Simulation summary

hydroxylated (001) surface of monoclinic HfO2 with 7.6 bridging OH groups per nm², surface O atom (bonded to H and 2 Hf, and to Mo of the adsorbate; 0.2 Å above the adsorbate-free surface's top heavy atom) beside the adsorbed product of the step O-H* + MoO2Cl2 → O-MoO2Cl* + HCl, surface coverage 0.95 nm⁻²
functional: r²SCAN on r²SCAN+rVV10 geometries
remark: the product may have lower forms
Bader charge of O (ground state): -1.33 e
Bader charge of O (with the core hole, counting its charge): -0.83 e

bare TiN(100), O atom (bonded to H and O; donating an H bond to N) of intact adsorbed H2O2, coverage 0.86 per nm²
functional: r²SCAN on r²SCAN+rVV10 geometries
remark: at best metastable, as a reacted form is lower
Bader charge of O (ground state): -0.64 e
Bader charge of O (with the core hole, counting its charge): -0.60 e
adsorbate's gain of Bader electrons with the core hole (which overstates the charge transfer): 0.99

amorphous SiO2 with 4.1 OH per nm², surface O atom (bonded to N of the adsorbate; 0.3 Å above the adsorbate-free surface's top heavy atom) beside reacted NF3 (split into FNO (with O from the slab, with no bond to the surface) and 2 × F (on Si)), coverage 0.69 per nm²
functional: r²SCAN on r²SCAN+rVV10 geometries
remark: one small patch, and a learned potential made the glass; the surface is metastable, as it has a lower form; other products may be lower
Bader charge of O (ground state): -0.53 e

pristine Mo(110), O atom (bonded to C; one of 3 alike) of intact adsorbed W(CO)6, surface coverage 0.89 nm⁻²
functional: r²SCAN on r²SCAN+rVV10 geometries
remark: partly dissociated, with a bond stretched by over 18%
Bader charge of O (ground state): -1.12 e
range of the initial-state O 1s shifts over the like atoms (highest less lowest): 0.23 eV

hydroxylated α-Al2O3(0001), with 15.3 bridging OH per nm², surface O atom (bonded to H and 2 Al, and to Zr of the adsorbate; donating 2 H bonds to O; level with the adsorbate-free surface's top heavy atom; one of 3 alike) beside intact adsorbed ZrCl4, coverage 0.73 per nm²
functional: r²SCAN on r²SCAN+rVV10 geometries
Bader charge of O (ground state): -1.48 e
Bader charge of O (with the core hole, counting its charge): -0.94 e
range of the initial-state O 1s shifts over the like atoms (highest less lowest): 0.29 eV

pristine Cu(111), O atom (bonded to C and Si) of intact adsorbed Si(nPr)(OMe)3, surface coverage 0.67 nm⁻²
functional: r²SCAN on r²SCAN+rVV10 geometries
Bader charge of O (ground state): -1.39 e
Bader charge of O (with the core hole, counting its charge): -0.79 e
adsorbate's gain of Bader electrons with the core hole (which overstates the charge transfer): 0.29

clean (10-10) surface of wurtzite ZnO, O atom (in ClMoO2; bonded to Mo) of the adsorbed product of the step MoO2Cl2 → MoO2Cl* + Cl*, surface coverage 0.75 nm⁻²
functional: r²SCAN on r²SCAN+rVV10 geometries
remark: the product may have lower forms
Bader charge of O (ground state): -0.72 e

indium gallium zinc oxide (InGaZnO4) (space group P2/m), Al(Ga) defect, Ga and Zn ordered in rows, charge 0, atom: O with 1 Al at 1.80 Å, 2 Zn at 1.98 Å and 1 Ga at 2.18 Å, 1.8 Å from the defect
functional: DFT (r2SCAN)
Bader charge of O (ground state): -1.44 e
change in the Bader charge of O (from the perfect crystal): -0.14 e

pristine RuAl(110), O atom (bonded to H and C) of intact adsorbed hexafluoroacetylacetone (enol), surface coverage 1.00 nm⁻²
functional: r²SCAN on r²SCAN+rVV10 geometries
Bader charge of O (ground state): -1.22 e
Bader charge of O (with the core hole, counting its charge): -0.79 e
adsorbate's gain of Bader electrons with the core hole (which overstates the charge transfer): 0.59

MgO (space group Fm-3m), Y on Mg's site, charge +1
functional: DFT (r2SCAN)
Bader charge of O (mean over 6 atoms 2.2 Å from the defect's centre): -1.61 e
Bader charge of Mg (mean over 9 atoms 3.1 Å from the defect's centre): 1.67 e